When Zr$_4$C$_3$O (Cmmm, no. 65) is calculated with r2SCAN, the bulk modulus is 227 GPa.

We ran Boltzmann equation in PBEsol on AlInCu$_2$Te$_4$ (I-4, no. 82) (temperature: 300) and found that its mean lattice thermal conductivity at 300 K by the Boltzmann equation in PBEsol is 8.44 W/(m K), its lattice thermal conductivity in its worst direction at 300 K by the Boltzmann equation in PBEsol is 7.82 W/(m K), its ratio of the best direction's lattice thermal conductivity to the worst's at 300 K by the Boltzmann equation in PBEsol is 1.12, its mean width of the phonons, as a share of their frequency, at 300 K by the Boltzmann equation in PBEsol is 1.25 % and its share of the lattice thermal conductivity that is tunnelling between modes at 300 K by the Boltzmann equation in PBEsol is 0.85 %.

When cristobalite-type germanium oxide (P4$_1$2$_1$2, no. 92) is calculated with an independent-particle absorption spectrum (r2SCAN, shifted to HSE06's gap), the calculated height of the onset of absorption above the band gap is 0.45 eV, the birefringence at 589 nm is 0.032 and the refractive index at 589 nm is 1.66. Experimentally, GeO2 (amorphous) has a refractive index of 1.608 (at 589 nm, 293 K). Experimentally, GeO2 (hexagonal, P3121) has a size of the birefringence of 0.04.

We ran Boltzmann equation in r2SCAN on wurtzite silicon carbide and found that its share of the lattice thermal conductivity that is tunnelling between modes at 300 K by the Boltzmann equation in r2SCAN is 0.01 %, its ratio of the best direction's lattice thermal conductivity to the worst's at 300 K by the Boltzmann equation in r2SCAN is 1.17, its lattice thermal conductivity in its worst direction at 300 K by the Boltzmann equation in r2SCAN is 428.99 W/(m K), its mean width of the phonons, as a share of their frequency, at 300 K by the Boltzmann equation in r2SCAN is 0.13 % and its mean lattice thermal conductivity in r2SCAN at 300 K is 477.55 W/(m K). Experimentally, SiC (6H, P63mc) has a thermal conductivity of 4.9 W/(cm K), or 490 W/(m K) (300 K).

When Zr$_2$KTe$_4$ (R-3m, no. 166) is calculated with optB86b-vdW, the net magnetic moment is 0.0 μB/atom.

When GaNiLu (Pnma, no. 62) is calculated with r2SCAN+rVV10, the bulk modulus is 114 GPa.

We ran r2SCAN on CdSi$_2$O$_5$ (Pbam, no. 55) and found that its formation energy is -2.5 eV/atom.

We ran the Boltzmann equation for a metal (on r2SCAN's electron-phonon coupling, with PBEsol's spin-orbit correction) on Ta5SeS (I4mm) (spin-orbit: if heavy) and found that its phonon-limited resistivity at 300 K in r2SCAN, with any correction for spin-orbit coupling is 56.21 μΩ cm, its phonon-limited resistivity at 300 K along the best direction is 41.72 μΩ cm, its ratio of the highest to the lowest resistivity by direction is 4.41, its mean free path of electrons at 300 K in r2SCAN, with any correction for spin-orbit coupling is 4.0 nm, its Drude lifetime of the electrons at 300 K in r2SCAN, with any correction for spin-orbit coupling is 7.9 fs and its resistivity at 300 K of a square wire 8 nm wide in r2SCAN, with any correction for spin-orbit coupling is 56.1 μΩ cm.

When Cu$_2$ScSi$_2$ (I4/mmm, no. 139) is calculated with r2SCAN, the bulk modulus is 132 GPa.

We ran r2SCAN on a (01-11)-oriented Lu$_2$O$_2$CN$_2$ surface (P-3m1, no. 164) and found that its surface energy is 0.8 J/m2.

When AgSc$_2$Si$_2$ (P4/mbm, no. 127) is calculated with r2SCAN+rVV10, for the best-conducting or the mean polarisation (remark: above a zero of ε1 at 1.10 eV that is too damped to count), the energy of the lowest plasmon for the best-conducting or the mean polarisation is 15.76 eV.

When Y4GeN3 (P63/mmc) is calculated with r2SCAN, the density is 5.78 g/cm³, the energy above competing phases is 75 meV/atom, the cohesive energy is 5.98 eV/atom and the states at Fermi level is 0.14 per eV per atom.

When TaPbF$_7$ (P2$_1$/m, no. 11) is calculated with PBE0, the electronic permittivity is 2.66, the lowest optical vibration at Γ is 37 cm⁻¹ and the highest vibration at Γ, with the longitudinal shift is 664 cm⁻¹.

We ran r2SCAN+rVV10 on In5Bi3 (I4/mcm) and found that its ratio of the second-greatest to the greatest of the three principal plasma energies is 1, its share of sunlight that a flat surface absorbs is 18 %, its transmittance of daylight through a film 10 nm thick is 13 %, its plasmonic quality −ε1/ε2 at 1550 nm is 0.32, its reflectance at 1550 nm is 82 % and its contrast of the reflectance between polarisations at 1550 nm is 6 points.

When the (013) surface of Mg2Hg (Pnma) is calculated with PBEsol, the surface energy is 0.7 J/m2.

When InMgY (P6$_3$/mmc, no. 194) is calculated with r2SCAN, the net magnetic moment is 0.0 μB/atom.